Computed values

InMgPd2 in No. 123 by r2SCAN -> ħω_p 7.33 eV, root-mean-square Fermi velocity 9.86 ×10⁵ m/s, ρλ 9.25 ×10⁻¹⁶ Ω m², minimum plasma frequency 7.32 eV, Drude plasma energy (maximum over directions) 7.34 eV, resistivity–mean free path product along the best axis 9.15 ×10⁻¹⁶ Ω m²
YNiPdSi2 in I-4m2 by r2SCAN -> Im ε_inter at ħω = 3 eV 10, Im ε_inter at ħω = 5 eV 7.8
Nb3Ni5Sb5 in No. 5 by r2SCAN -> heat of formation -0.4 eV/atom
DyS6Sc2Tl3 in No. 12 by r2SCAN shifted to the HSE06 gap -> n_∞ 2.70, electronic contribution to the dielectric constant 7.28, index of refraction n for 589 nm light 2.94, optical birefringence (λ → ∞) 0.111, birefringence at a wavelength of 589 nm 0.154, optical absorption edge at 1 μm⁻¹ (direct transitions only) 2.78 eV